According to DFT-PBEsol, orthorhombic ordered Mg0.5Hg0.5S [Pmc21] has a bulk modulus of 58 GPa.
According to TM, tetragonal GeNi5Si [P4/mmm] has a formation energy of -0.40 eV per atom.
At the DFT-PBEsol level, Na2MgC2O6 [R-3] shows a computed smallest direct gap of 4.515 eV.
According to DFT-r2SCAN, hexagonal Al9Pt2Sr [P6/mmm] has a volume of 19.2 Å³ per atom.
According to DFT-PBEsol, monoclinic GeHfO3 [P21/m] has a formation energy of -2.64 eV per atom.
According to DFT (LDA), HgCdTe2 [P3m1] has a computed band gap of 0.00 eV.
According to AM05, tetragonal Co5Cr [P4/mmm] has a magnetic moment of 1.17 μB per atom.
At the HSEsol level, Nb2TiMo4 [R3m] shows a computed band gap of 0.00 eV.
At the BEEF-vdW level, hexagonal AsC2Hf4S [P-6m2] shows a density of states within about 0.2 eV of the Fermi level of 0.335 states/eV per atom.
At the LC-ωPBE level, tetragonal K2O4RbRe [I-4] (-1.6% (001) biaxial strain) shows a lowest optical phonon at the zone centre (negative if imaginary) of 69.43 cm⁻¹.
At the BEEF-vdW level, orthorhombic MgPtSc [Cmcm] (ε_biax = -4.5% in the (001) plane, all other strains zero) shows a density of states within about 0.2 eV of the Fermi level of 0.645 states/eV per atom, an energy relative to the unstrained cell of 61.73 meV/atom and a mean in-plane stress, positive in tension of -12.71 GPa.
At the DFT-PBEsol level, tetragonal B5CZr6 [P4/mmm] shows a density of states within about 0.4 eV of the Fermi level of 0.538 states/eV per atom, a shear modulus (Hill average) of 94.14 GPa, a Young's modulus (Hill average) of 240.1 GPa, an elastic constant C11 of 297.7 GPa, an elastic constant C12 of 163.0 GPa and an elastic constant C13 of 69.91 GPa.
According to DFT (LDA), trigonal AlAs6Ga4Y [P3m1] has a hole mass (harmonic mean over directions) of 0.215 m_e.
At the WC+SOC level, NaCl-type scandium monoselenide (+0.75% (110) biaxial strain) shows a density of states within about 0.2 eV of the Fermi level of 0.641 states/eV per atom and a mean Fermi velocity of 6.276 10⁵ m/s.
According to DFT-PBEsol, tetragonal AgPd5S [P4/mmm] has an elastic constant C44 of 37.93 GPa, a Poisson's ratio (Hill average) of 0.373, a longitudinal speed of sound in a polycrystal of 4.734 km/s, a transverse speed of sound in a polycrystal of 2.131 km/s and an elastic Debye temperature of 290.0 K.
According to WC, Hf2SnSb3 [P-4m2] has a density of states within about 0.2 eV of the Fermi level of 0.366 states/eV per atom.
According to DFT-r2SCAN, triclinic AlMnS2ScSe2 [P1] has a magnetic moment of 0.71 μB per atom.
At the EAM (force field) level, cubic AuFe4Zr [F-43m] shows a shear modulus (Hill average) of 83.93 GPa, a Young's modulus (Hill average) of 222.0 GPa, an elastic constant C11 of 305.2 GPa, an elastic constant C12 of 160.0 GPa, an elastic constant C44 of 92.47 GPa and a Poisson's ratio (Hill average) of 0.323.
According to mBEEF, Ba2MgCdPt4In2 [C222] has a formation energy of -0.76 eV per atom.
At the PBEsol+DMFT level, hexagonal B8Cr3V [P6/mmm] shows a largest lasting moment of a d shell in the paramagnet of 0.970 μB, a largest instantaneous moment of a d shell of 2.110 μB and a mass enhancement of the quasiparticles of 2.242.
At the MACE-MPA-0+D3(BJ) (machine-learned potential) level, rhombohedral HTaTe2 [R3m] shows a shear modulus (Hill average) of 31.68 GPa, a Young's modulus (Hill average) of 79.93 GPa, an elastic constant C11 of 151.7 GPa, an elastic constant C12 of 54.00 GPa, an elastic constant C13 of 20.42 GPa and an elastic constant C33 of 65.63 GPa.
According to DFT (LDA), tetragonal AsGaIn2Sb2 [I-4m2] has a shear modulus (Hill average) of 27.31 GPa, a Young's modulus (Hill average) of 69.94 GPa, an elastic constant C11 of 93.97 GPa, an elastic constant C12 of 24.41 GPa, an elastic constant C13 of 40.61 GPa and an elastic constant C33 of 78.90 GPa.
According to r2SCAN+D3(BJ), monoclinic SSe3TaW [Pm] (-1.5% (001) biaxial strain) has a longest distance from Ta to its first shell of neighbours of 2.561 Å and a strain normal to the (001) plane of 0.732 %.
At the DFT (LDA) level, trigonal ordered ZnS0.5Te0.5 [P3m1] (under uniaxial strain of +1.5% in the [0001] direction) shows an energy relative to the unstrained cell of 1.706 meV/atom and a uniaxial stress, positive in tension of 1.545 GPa.